First-principles data

1. triclinic SrVMoO<sub>6</sub> (space group P1): r2SCAN+U NN V–O separation 1.73 Å, NN Mo–O separation 1.82 Å, NN Sr–O separation 2.49 Å
2. rhombohedral Li<sub>2</sub>SeCl<sub>6</sub> (space group R-3): r2SCAN+rVV10 NN Se–Cl separation 2.42 Å, NN Li–Cl separation 2.53 Å
3. cubic Ta<sub>2</sub>VMo (space group Fm-3m): DFT (r2SCAN) real part of the dielectric function at 633 nm 2.7, ε<sub>2</sub> at 633 nm 17
4. CaAg9Sn2 (space group R-3m): DFT (r2SCAN) mean Bader basin volume V<sub>Bader</sub> of Ca 15.4 Å³, mean Bader basin volume V<sub>Bader</sub> of Ag 19.8 Å³, mean Bader basin volume V<sub>Bader</sub> of Sn 25.8 Å³
5. monoclinic KCuMnSe<sub>3</sub> (space group P2<sub>1</sub>/m): DFT (r2SCAN) average volume per atom 23.3 Å³/atom
6. monoclinic Ba<sub>7</sub>Ir<sub>6</sub>O<sub>19</sub> (space group C2/m): hybrid DFT (HSE06) largest sphere-integrated Ir moment magnitude 0.51 Bohr magnetons, largest sphere-integrated O moment magnitude 0.12 Bohr magnetons
7. tetragonal PbEuTe<sub>2</sub> (space group P4/mmm): r2SCAN+rVV10 m<sub>e</sub>* (∥ ab) 0.20 m_0, conduction-band effective mass along c 0.85 m_0
8. CaY2Sc (space group P4/mmm): DFT (r2SCAN) bulk modulus K 34 GPa
9. C6H4AgN3O3 (space group P-1): r2SCAN+rVV10 C45 -2.8 GPa, C46 14.7 GPa, C56 -7.8 GPa
10. triclinic La<sub>5</sub>Mg<sub>2</sub>Mn<sub>3</sub>O<sub>15</sub> (space group P-1): hybrid DFT (HSE06) largest sphere-integrated Mn moment magnitude 3.86 Bohr magnetons
11. orthorhombic BaDyFe<sub>2</sub>O<sub>5</sub> (space group Pmma): r2SCAN+U conduction-band effective mass along c 0.69 m_0, m<sub>e</sub>* along a 1.4 m_0, m<sub>e</sub>* along b 2.7 m_0
12. tetragonal Hg<sub>3</sub>BeS<sub>4</sub> (space group I-42m): DFT (r2SCAN) m<sub>e</sub>* (∥ ab) 0.11 m_0, conduction-band effective mass along c 0.14 m_0
13. hexagonal Ho<sub>2</sub>NiAs<sub>2</sub> (space group P6<sub>3</sub>/mmc): DFT (r2SCAN) hyperbolic bandwidth 0.14 eV, ⟨ε<sub>2</sub>^inter⟩ (800–2500 nm) 14
14. La4AuAl (space group P21/m): DFT (r2SCAN) unscreened intraband plasma energy 2.42 eV, unscreened plasma energy (minimum over polarisation directions) 2.31 eV, first (lowest) plasmon energy 11.50 eV, LSPR quality factor −ε′/ε″ (λ = 633 nm) 0.43, solar absorptance α<sub>s</sub> (opaque) 35 %, visible transmittance T<sub>vis</sub> at a film thickness of 10 nm 23 %
15. tetragonal Ba<sub>5</sub>MgIn<sub>4</sub> (space group P4/mmm): DFT (r2SCAN) reflectivity for light of wavelength 450 nm 57 %, reflectivity for light of wavelength 550 nm 64 %, reflectivity for light of wavelength 633 nm 63 %, reflectivity for light of wavelength 650 nm 63 %
16. orthorhombic SrNi<sub>5</sub>P<sub>2</sub> (space group Immm): DFT (r2SCAN) average volume per atom 13.6 Å³/atom
17. orthorhombic NiPt<sub>6</sub>Cu<sub>2</sub> (space group Fmmm): DFT (r2SCAN) largest spin magnetic moment in an atom-centered sphere 1.14 Bohr magnetons
18. CaZrFe4Si4 (space group P4/mmm): DFT (r2SCAN) imaginary part of the dielectric constant due to interband transitions at 3 eV 11, imaginary part of the dielectric constant due to interband transitions at 5 eV 8.7
19. orthorhombic Ba<sub>2</sub>BiScS<sub>5</sub> (space group Cmc2<sub>1</sub>): r2SCAN+rVV10 calculated smallest direct gap including spin–orbit coupling (SOC) 1.07 eV
20. K3CeU2Te6 (space group C2/m): hybrid DFT (HSE06) calculated bandgap 1.33 eV
21. hexagonal Sc<sub>10</sub>Ga<sub>3</sub>Ge<sub>3</sub> (space group P-62m): DFT (r2SCAN) Sc 3d PDOS at E<sub>F</sub> (states/eV/Sc atom) 0.61, Ga 4s PDOS at E<sub>F</sub> (states/eV/Ga atom) 0.004, Ga 4p PDOS at E<sub>F</sub> (states/eV/Ga atom) 0.24, Ge 4s PDOS at E<sub>F</sub> (states/eV/Ge atom) 0.003, Ge 4p PDOS at E<sub>F</sub> (states/eV/Ge atom) 0.090
22. rhombohedral PbNp(PO<sub>4</sub>)<sub>2</sub> (space group R-3): DFT (r2SCAN) n-type DOS effective mass 7.9 m_0, effective density of states in the conduction band at room temperature 5.6e+20 per cm³, energy separation to the next conduction band of the same spin 0.06 eV, energy separation to the opposite-spin conduction band minimum 0.39 eV, m<sub>h</sub>* 25 m_0, effective hole mass for density of states calculations 16 m_0
23. monoclinic C<sub>8</sub>H<sub>18</sub>N<sub>4</sub>O<sub>5</sub> (space group C2): r2SCAN+rVV10 mean Bader basin volume V<sub>Bader</sub> of C 7.3 Å³, mean Bader basin volume V<sub>Bader</sub> of H 4.7 Å³, mean Bader basin volume V<sub>Bader</sub> of O 15.5 Å³, mean Bader basin volume V<sub>Bader</sub> of N 13.0 Å³
24. hexagonal Cs<sub>6</sub>K<sub>3</sub>GaSb<sub>4</sub> (space group P6<sub>3</sub>/mmc), 121Sb Mössbauer spectroscopy: r2SCAN+rVV10 mean IS (vs. InSb) 0.80 mm/s
25. Sr3Mn2Cu2As4 (space group P-3m1): DFT (r2SCAN) m<sub>e</sub>* (∥ ab) 0.73 m_0, conduction-band effective mass along c 18 m_0
26. orthorhombic UVN<sub>2</sub> (space group Pnma): hybrid DFT (HSE06) calculated smallest valence-to-conduction band separation at the same k-point 0.20 eV
27. Ta4WMn (space group P4/mmm): DFT (r2SCAN) C11 385 GPa, C12 167 GPa, C13 161 GPa, C33 358 GPa, C44 77.7 GPa, C66 67.4 GPa
28. CuAl2O4 (space group Cm): r2SCAN+U total magnetic moment per atom 0.00 μB per atom
29. tetragonal Ta<sub>2</sub>NbIr (space group P4<sub>2</sub>/mmc): DFT (r2SCAN) formation energy from the elements -0.53 eV per atom
30. Sr2CrTaO6 (space group I4/m): r2SCAN+U shifted to the HSE06 gap refractive index in the long-wavelength limit 2.08, high-frequency relative permittivity 4.34, real refractive index (589 nm) 2.13, double refraction at long wavelengths 0.011, Δn(589 nm) 0.012, Abbe's number 31
31. Na3B7O12 (space group P-1): DFT (r2SCAN) bulk modulus K 40 GPa
32. monoclinic Sc<sub>5</sub>S<sub>2</sub> (space group C2/c): DFT (r2SCAN) Sc 3d PDOS at E<sub>F</sub> (states/eV/Sc atom) 1.00, S 3p PDOS at E<sub>F</sub> (states/eV/S atom) 0.055